{"formula": "RaSrBr4", "sg": "R-3m", "case": "neutral Br vacancy (10-fold site), 24-atom cell", "xc": "DFT (r2SCAN)", "average displacement of first-nearest-neighbor atoms away from the defect site [Å]": -0.061, "maximum change in position of a host atom [Å]": 0.258}